DFT results

r2SCAN predicts that Sc2Pt2Zn (P4/mbm, no. 127) has a reflectance (450 nm) of 51 %, a reflectance (550 nm) of 55 %, a reflectance (633 nm) of 56 % and a reflectance (650 nm) of 56 %. r2SCAN gives Ta4Nb4Pt (I4/mmm, no. 139) a reflectance (450 nm) of 56 %, a reflectance (550 nm) of 61 %, a reflectance (633 nm) of 64 % and a reflectance (650 nm) of 64 %. r2SCAN predicts that Pd5AgZn6 (Cmmm, no. 65) has a reflectance (450 nm) of 45 %, a reflectance (550 nm) of 57 %, a reflectance (633 nm) of 68 % and a reflectance (650 nm) of 70 %. r2SCAN gives Sc5RuAg4 (P4/mmm, no. 123) a reflectance (450 nm) of 40 %, a reflectance (550 nm) of 39 %, a reflectance (633 nm) of 47 % and a reflectance (650 nm) of 47 %. r2SCAN gives Ba2MgSbO6 (Fm-3m, no. 225) a reflectance (450 nm) of 7 %, a reflectance (550 nm) of 5 %, a reflectance (633 nm) of 2 % and a reflectance (650 nm) of 2 %. r2SCAN gives La3Ni4Ga7 (C2/m, no. 12) a reflectance (450 nm) of 53 %, a reflectance (550 nm) of 56 %, a reflectance (633 nm) of 61 % and a reflectance (650 nm) of 61 %. r2SCAN gives YTi2Ge2 (I4/mmm, no. 139) a reflectance (450 nm) of 45 %, a reflectance (550 nm) of 49 %, a reflectance (633 nm) of 48 % and a reflectance (650 nm) of 48 %. r2SCAN predicts that LuPt2B (P6_222, no. 180) has a reflectance (450 nm) of 44 %, a reflectance (550 nm) of 49 %, a reflectance (633 nm) of 46 % and a reflectance (650 nm) of 47 %. r2SCAN gives La2Pd4GeSb3 (P-4m2, no. 115) a reflectance (450 nm) of 43 %, a reflectance (550 nm) of 48 %, a reflectance (633 nm) of 48 % and a reflectance (650 nm) of 47 %. r2SCAN predicts that K2PaTeO6 (P4mm, no. 99) has a reflectance (450 nm) of 17 %, a reflectance (550 nm) of 16 %, a reflectance (633 nm) of 13 % and a reflectance (650 nm) of 12 %. r2SCAN predicts that Ag4Au4Ge (I4/mmm) has a reflectance (450 nm) of 59 %, a reflectance (550 nm) of 73 %, a reflectance (633 nm) of 80 % and a reflectance (650 nm) of 81 %. r2SCAN predicts that BaPd6Ge4 (P-6m2, no. 187) has a reflectance (450 nm) of 47 %, a reflectance (550 nm) of 47 %, a reflectance (633 nm) of 48 % and a reflectance (650 nm) of 49 %. r2SCAN predicts that LaYPd (P21/c) has a reflectance (450 nm) of 50 %, a reflectance (550 nm) of 56 %, a reflectance (633 nm) of 62 % and a reflectance (650 nm) of 62 %. r2SCAN gives Y2PtAgGa4 (Amm2, no. 38) a reflectance (450 nm) of 50 %, a reflectance (550 nm) of 53 %, a reflectance (633 nm) of 54 % and a reflectance (650 nm) of 55 %. r2SCAN predicts that Y3Mg3PtCuGa (P-6, no. 174) has a reflectance (450 nm) of 57 %, a reflectance (550 nm) of 64 %, a reflectance (633 nm) of 58 % and a reflectance (650 nm) of 59 %. r2SCAN gives La2PtZn4Ge3 (P-4m2) a reflectance (450 nm) of 52 %, a reflectance (550 nm) of 54 %, a reflectance (633 nm) of 55 % and a reflectance (650 nm) of 55 %.